Computed values

PBEsol predicts that Al<sub>3</sub>InPSb<sub>3</sub> (space group No. 160) has an electron effective mass of 0.17 m_e.